At the HSE06 + SOC level, the interface of GaAs with Ga<sub>0.125</sub>In<sub>0.875</sub>P grown on GaAs(001) shows a conduction band offset of Ga0.125In0.875P with respect to GaAs of -0.133 eV, a valence band offset of GaAs with respect to Ga0.125In0.875P of 0.322 eV, a computed E<sub>g</sub>(GaAs) of 1.30 eV and a computed E<sub>g</sub>(Ga0.125In0.875P) of 1.49 eV.
At the r²SCAN+rVV10 level, a BeO (10-10) (P6<sub>3</sub>mc)/Si (100) (Fd-3m) junction shows a shortest distance across the interface of 1.84 angstrom and an interfacial dipole of -1.41 eV.
At the r²SCAN+rVV10 level, a (213)-oriented surface of chalcopyrite BeGeAs<sub>2</sub> (remark: may be polar) shows a surface energy per unit area of 1.21 J m⁻².
According to r²SCAN+rVV10, a Pt (111) (Fm-3m)/La<sub>4</sub>Ti<sub>3</sub>O<sub>12</sub> (0001) (R-3) junction (remark: this method failed a lab check: work of separation) has a W<sub>sep</sub> of 1.11 J m⁻².
At the r²SCAN+rVV10 level, an In (101) (I4/mmm)/MoTe<sub>2</sub> (001) (P2<sub>1</sub>/m) junction, coincidence cell 2 shows a W<sub>sep</sub> of 0.511 J m⁻², a shortest distance across the interface of 3.16 angstrom and a contact potential across the interface of -0.731 eV.
According to r²SCAN+rVV10, a BaSrTi<sub>2</sub>O<sub>6</sub> (100) (I4mm) [perovskite (110)]/Bi<sub>2</sub>SiO<sub>5</sub> (110) (Cmc2<sub>1</sub>) junction has a W<sub>sep</sub> of 1.15 J m⁻², a shortest distance across the interface of 2.10 angstrom and an interfacial dipole of 0.454 eV.
At the r²SCAN+rVV10 level, R-3m PtCoO2(0001) on Ama2 Sr2GeSe4(010) (remark: this method failed a lab check: work of separation) shows a W<sub>sep</sub> of 2.43 J m⁻².
At the r²SCAN+rVV10 level, Pt (111) on top of Y<sub>2</sub>SiO<sub>5</sub> (−111) shows a metal–substrate distance of 2.10 angstrom.
At the HSE06 + SOC level, the interface of GaP<sub>0.25</sub>As<sub>0.75</sub> with Ga<sub>0.875</sub>Al<sub>0.125</sub>As grown on GaAs(001) shows a conduction band offset of Ga0.875Al0.125As with respect to GaP0.25As0.75 of -0.0722 eV, a valence band offset of GaP0.25As0.75 with respect to Ga0.875Al0.125As of 0.00503 eV, a computed E<sub>g</sub>(GaP0.25As0.75) of 1.51 eV and a computed E<sub>g</sub>(Ga0.875Al0.125As) of 1.44 eV.
According to r²SCAN+rVV10 with HSE06 band edges, Imma Zn2SnO4(001) [spinel (100)] on I-4 ZnIn2Te4(100) has a valence band offset of Zn<sub>2</sub>SnO<sub>4</sub> with respect to ZnIn<sub>2</sub>Te<sub>4</sub> of -1.50 eV and a conduction band offset of Zn<sub>2</sub>SnO<sub>4</sub> with respect to ZnIn<sub>2</sub>Te<sub>4</sub> of -0.130 eV.
According to r²SCAN+rVV10, an Ag<sub>3</sub>Sn (100) (Pmmn)/Bi<sub>2</sub>TeO<sub>6</sub> (110) (Cmce) junction has a shortest distance across the interface of 2.05 angstrom and an interfacial dipole of -0.00831 eV.
At the r²SCAN+rVV10 level, a Lu (10-10) (P6<sub>3</sub>/mmc)/ZrO<sub>2</sub> (100) (Pca2<sub>1</sub>) junction (remark: this method failed a lab check: work of separation) shows a W<sub>sep</sub> of 2.27 J m⁻².
At the r²SCAN+rVV10 with HSE06 band edges level, Fm-3m Al(100) on I-42d CdSnP2(110) (remark: this method failed a lab check: a barrier's change between two metals on one substrate) shows an electron injection barrier of 0.168 eV and a hole injection barrier of 1.03 eV.
At the r²SCAN+rVV10 level, a PdSb<sub>2</sub> (100) (Pa-3)/TaS<sub>3</sub> (10-2) (P2<sub>1</sub>/m) junction shows a W<sub>sep</sub> of 0.313 J m⁻², a shortest distance across the interface of 2.78 angstrom and a contact potential across the interface of -0.0436 eV.
According to r²SCAN+rVV10, Ti4N3 (R-3m) has a r2SCAN+rVV10 work of adhesion W<sub>ad</sub> with α-Al₂O₃(0001) of 1.65 J m⁻².
According to r2SCAN meta-GGA, the Ga<sub>2</sub>AsSb (110)/Ta interface has an interfacial energy γ of 0.727 J m⁻².
According to r²SCAN+rVV10, P4/mmm MnIr(110) on C2/c LuNbO4(010) (remark: this method failed a lab check: work of separation) has a W<sub>sep</sub> of 1.62 J m⁻².
At the r²SCAN+rVV10 level, a ZrMo<sub>2</sub> (100) (Fd-3m)/NbIr (100) (P4/mmm) junction shows a W<sub>sep</sub> of 5.30 J m⁻², a shortest distance across the interface of 2.50 angstrom and a contact potential across the interface of -1.07 eV.
According to r²SCAN+rVV10, R-3m NaYS2(10-14) on P4/nmm BaHfN2(001) has a W<sub>sep</sub> of 1.14 J m⁻², a shortest distance across the interface of 2.49 angstrom and an interfacial dipole of 2.88 eV.
At the r²SCAN+rVV10 level, a CdSe (10-10) (P6<sub>3</sub>mc)/GeTe (111) (Fm-3m) junction shows a W<sub>sep</sub> of 0.537 J m⁻², a shortest distance across the interface of 2.51 angstrom and an interfacial dipole of 0.0898 eV.
According to r²SCAN+rVV10, a ScNi<sub>2</sub> (111) (Fd-3m)/SnO<sub>2</sub> (100) (P4<sub>2</sub>/mnm) junction, coincidence cell 3 has a shortest distance across the interface of 1.90 angstrom and an interfacial dipole of -2.03 eV.
At the r²SCAN+rVV10 level, Ag<sub>2</sub>Cr<sub>2</sub>O<sub>7</sub> (P-1) shows a bulk modulus K of 54 GPa.
According to r2SCAN meta-GGA, double perovskite Ba<sub>2</sub>YSbO<sub>6</sub> has a magnetization M of 0.00 μ_B/atom.
According to r²SCAN+rVV10, a SrSn (010) (Cmcm)/KN<sub>3</sub> (101) (I4/mcm) junction has a shortest distance across the interface of 2.62 angstrom and an interfacial dipole of -0.127 eV.